DFT results

the encounter complex of ZrF4 and CH3CH(CH3)OH in the gas-phase protolysis yielding Zr(CH3CH(CH3)O)F3 and HF (S = 0) was studied in ωB97X-D3(BJ), where its Zr-F internuclear distance for the bond broken in going from reactants to products equals 1.93 angstrom, its Zr–F Mayer BO (bond cleaved in the reaction) equals 0.83, its H-O internuclear distance for the bond broken in going from reactants to products equals 0.97 angstrom, its H–O Mayer BO (bond cleaved in the reaction) equals 0.94, its r_Zr–O (bond formed during the reaction) equals 2.33 angstrom and its Mayer bond order of the Zr–O bond formed in the reaction equals 0.26.
Within PBEsol, the band of the symmetric N-H stretch of NH2 bonded to Hf (the higher in wavenumber of 2 such; one mode per cell) at the reacting site after the step N-H* + N-Hf(NH2)3* → (N)2Hf(NH2)2* + NH3 (earlier: HfCl4 binds at N-H and loses Cl as HCl, then NH3 replaces the grafted group's Cl with NH2, releasing HCl (three times)) on (0001)-oriented β-Si3N4 with 6.0 NH2 and 6.0 NH surface species per nm² (in-plane cell area of 1.5 nm²) (remark: not checked against measurements; the product may have lower forms; rough, from few k-points) is found to have an IR intensity per cell summed over both in-plane directions of 1.5 km/mol.
A Ge-on-Zr substitution complexed with a Ge-on-Zr substitution in monoclinic zirconium(IV) oxide (charge +1, spin 1/2, about Ci symmetry, nucleus: Zr with 7 O at 2.01 to 2.31 Å, 2.26 Å from the atom with the most spin, mean of 2 alike) was studied in DD-PBE0 on HSE06 geometries (remark: the isotropic part lacks core polarization), where its axial hyperfine parameter b of ⁹¹Zr (defined by A∥ = a + 2b) equals -0.95 MHz.
Within TASK on r2SCAN geometries, I-doped CdTe (F-43m, 4.5×10²⁰ cm⁻³, 3.12% of Te sites substituted) (neutral dopants in a periodic supercell, lattice constants fixed at the undoped r2SCAN+rVV10 values, without SOC) (remark: not checked against measurements) is found to have a calculated band gap Eg of the undoped host of 1.981 eV.